The reaction O-H* + Hf(OtBu)4 → O-Hf(OtBu)3* + tBuOH (Hf(OtBu)4 = tetrakis(tert-butoxo)hafnium) at a full inhibitor layer of trimethoxy(propyl)silane (bound by Si(nPr)(OMe)3 + H* → SiC5H13O2* + CH4O; 2.8 per nm²) on amorphous SiO2 with 4.1 OH per nm² (1.45 nm² cell, gas at 10 Pa) was studied in transition-state theory on HSE06-D3(BJ)//r²SCAN+rVV10 (remark: not checked against measurements; from a constrained structure, not a true saddle; one patch of a glass that a learned potential made; the final products' energy is unknown; the slab has a lower form; with estimated vibrations), where its log10 of the site-normalized net reaction rate in s⁻¹ at 150 °C, with competing channels neglected equals -59.0, its log10 of the site-normalized net reaction rate in s⁻¹ at 250 °C, with competing channels neglected equals -49.3 and its log10 of the site-normalized net reaction rate in s⁻¹ at 350 °C, with competing channels neglected equals -42.7.